Calculations on Lu2Ni2Al (space group Immm) with RPBE + Boltzmann transport (remark: the same calculation in r2SCAN missed its lab check) yield an electrical resistivity due to phonon scattering at 673 K, current along a of 29.3 μΩ·cm, an electrical resistivity due to phonon scattering at 673 K, current along b of 112 μΩ·cm, a phonon-limited electrical resistivity along c at 673 K of 59.8 μΩ·cm and a direction-averaged phonon-limited resistivity at 673 K of 50.2 μΩ·cm. With r2SCAN with spin–orbit coupling + Boltzmann transport, we obtain for orthorhombic MoCo2B4 (space group Immm) (remark: the same calculation in r2SCAN missed its lab check) an electrical resistivity due to phonon scattering at 673 K, current along a of 29.8 μΩ·cm, an electrical resistivity due to phonon scattering at 673 K, current along b of 25.5 μΩ·cm, a phonon-limited electrical resistivity along c at 673 K of 41.6 μΩ·cm and a direction-averaged phonon-limited resistivity at 673 K of 31.0 μΩ·cm.